First-principles data

rocksalt HfN / WC / density of states within about 0.2 eV of the Fermi level 0.291 states/eV per atom / mean Fermi velocity 11.35 10⁵ m/s